{"formula": "GeMgO₆Te", "sg": "P3̄1c, trigonal", "xc": "hybrid DFT (HSE06)", "calculated minimum direct band gap [eV]": 4.84}
{"formula": "Ca₂Ga₂S₃Se₂", "sg": "P3̄m1, trigonal", "xc": "hybrid DFT (HSE06)", "calculated minimum direct band gap [eV]": 1.84, "calculated density [g/cm³]": 3.43, "energy relative to competing phases [meV per atom]": 29}
{"formula": "(011) Sc₄SiTe₃ surface", "sg": "P2/c, monoclinic", "xc": "DFT (r2SCAN)", "vacuum work function [eV]": 3.39}
{"formula": "TcGe₆₃ (technetium germanide)", "sg": "P4̄3m, cubic", "xc": "DFT (r2SCAN)", "remark": "the magnetic order is undecided", "net magnetic moment μ [Bohr magnetons per atom]": 0.02}
{"formula": "Pt7SnSi2", "sg": "I4/mmm", "case": "(001) surface", "xc": "DFT (r2SCAN)", "remark": "on the Pt side of (001), with the saddle 0.89 eV below the gas", "DFT-r2SCAN reaction barrier for H₂S dissociation starting from the free molecule and clean surface [eV]": 0.00}
{"formula": "B₆CdHfO₁₈Sr₆", "sg": "R3̄, rhombohedral", "case": "neutral V_O, O-rich conditions", "xc": "DFT (r2SCAN)", "energy of formation [eV]": 5.78}
{"formula": "Ti-Fe-Al compound TiFe₂Al₅", "sg": "I4/mmm, tetragonal", "case": "(114) face", "xc": "DFT (r2SCAN)", "γ_surf [J/m2]": 1.45}
{"formula": "Br₂Er₂O₅Ra₃", "sg": "I4/mmm, tetragonal", "xc": "DFT (r2SCAN)", "formation energy from the elements [eV atom⁻¹]": -3.20}
{"formula": "Ca2TaMoO6", "sg": "P21/c", "xc": "hybrid DFT (HSE06)", "net magnetic moment μ [Bohr magnetons per atom]": 0.00}
{"formula": "Os₅ZnSi₄ (osmium zinc silicide)", "sg": "P4/mmm, tetragonal", "xc": "DFT (r2SCAN)", "volume [Å^3/atom]": 12.9}
{"formula": "Sc₅Zr₃N₈ (scandium zirconium nitride)", "sg": "R3̄m, rhombohedral", "case": "Nᵢ", "xc": "DFT (r2SCAN)", "Eb of one added N atom [eV]": -3.16, "effective volume of one added nitrogen atom [Å3]": 10.5, "change in the cell's net magnetic moment due to a single nitrogen interstitial [μ_B]": 0.00}
{"formula": "(121) orthorhombic perovskite CaO₃V surface", "xc": "DFT (r2SCAN)", "γ_surf [J/m2]": 1.10}
{"formula": "BN₃Zr₄", "sg": "Pm3̄m, cubic", "case": "Sb as a dilute alloying solute", "xc": "DFT (PBEsol)", "ΔH_sol(Sb) [eV]": 4.25, "Sb dissolution enthalpy under solute-saturated conditions [eV]": 5.65, "Sb solute misfit volume ΔV [Å3]": 23.6}
{"formula": "(210) FeB-type SiTi surface", "xc": "RPBE", "remark": "on (210), next to Si and Ti", "RPBE activation energy for H₂ dissociation from the gas phase [eV]": 0.51, "dissociation barrier of adsorbed H₂ (RPBE) [eV]": 0.68, "RPBE energy of the H₂ dissociation transition state relative to the gas-phase molecule and clean surface [eV]": 0.51, "dissociative chemisorption energy of H₂ with fragments on neighbouring sites at the RPBE level [eV]": 0.12}
{"formula": "Cd₁₆Hg₈Mg₈SSe₃₁", "sg": "Cm, monoclinic", "xc": "HSEsol", "formation energy from the elements [eV atom⁻¹]": -0.79}
{"formula": "(100) AsAuGe surface", "sg": "C2, monoclinic", "xc": "the study of adsorption in HSE06+D4 (starting from r2SCAN+rVV10's structures)", "adsorption energy of oxygen from HSE06 with the D4 dispersion correction [eV]": 1.26, "adsorption energy of sulfur from HSE06 with the D4 dispersion correction [eV]": -0.11, "E_ads(O) − E_ads(S) (HSE06+D4) [eV]": 1.365}